First-principles data

According to r²SCAN, intermetallic MgRh<sub>3</sub>Ga<sub>2</sub> [P6/mmm] has a mean Bader charge on magnesium atoms of 1.64 e, a mean Bader charge on rhodium atoms of -0.78 e and a mean Bader charge on gallium atoms of 0.35 e.
At the r2SCAN+rVV10 level, Bi<sub>2</sub>Cu<sub>2</sub>Al<sub>2</sub>S<sub>3</sub>Cl<sub>8</sub> [P6<sub>3</sub>/m] shows a mean Bader charge on bismuth atoms of 1.43 e, a mean Bader charge on copper atoms of 0.56 e, a mean Bader charge on aluminum atoms of 2.46 e, a mean Bader charge on sulfur atoms of -0.82 e and a mean Bader charge on chlorine atoms of -0.80 e.